Computed values

Compound & Symmetry & System & Theory & Remark & Formation energy [eV] \\
\hline
Nb4AlB & P4/mcc & neutral B-on-Al antisite, 24-atom cell, from the pure elements & LDA & doubtful: it includes the strain energy of another functional's geometry & 0.7 \\
MgPt2Al & I4/mmm, tetragonal & neutral missing Al atom (v_Al), 32-atom supercell, referenced to the pure elements & PBEsol & - & 2.0 \\
RhB & P63/mmc & neutral B vacancy, 32-atom cell, B-rich & PBEsol & - & 0.8 \\
InAl5Sb6 & Pm & neutral In vacancy, 48-atom cell, from the pure elements & r²SCAN+rVV10 & doubtful: it includes the strain energy of another functional's geometry & 2.8 \\
V2Al3 & C2/m, monoclinic & neutral vanadium antisite on the Al site (14-fold site), vanadium-rich, 30 atoms/cell & PET-OMAD-S (machine-learned potential) & - & 0.3 \\
Ta2NbW5 & Pmm2 & neutral W-on-Nb antisite, 32-atom cell, from the pure elements & SOGGA & doubtful: it includes the strain energy of another functional's geometry & 0.1 \\
La2HfRh4Ge3 & P-4m2, tetragonal & neutral native Hf interstitial (Hf_i), 30-atom supercell, referenced to the pure elements & HSE06 & doubtful: it includes the strain energy of another functional's geometry & 3.1 \\
HfTi5V2N4 & Pm, monoclinic & neutral native N interstitial (N_i), 36-atom supercell, referenced to the pure elements & r2SCAN & - & -2.8 \\
Pd3NiSe4 & P42/m, tetragonal & neutral missing Ni atom (v_Ni), 32-atom supercell, referenced to the pure elements & r²SCAN+rVV10 & - & 1.8 \\
MgPtPd4 & Cmmm, orthorhombic & neutral missing Pd atom (v_Pd) (site 1 of 2), 36-atom supercell, referenced to the pure elements & PBEsol & - & 1.6 \\
Ti4P3 & I-43d, cubic & neutral interstitial N (N_i), phosphorus-rich, 28 atoms/cell & r²SCAN+rVV10 & - & 1.0 \\
Cs2SrCdCl6 & Fm-3m & neutral Sr interstitial, 30-atom cell, from the pure elements & mBEEF & doubtful: it includes the strain energy of another functional's geometry & 2.6 \\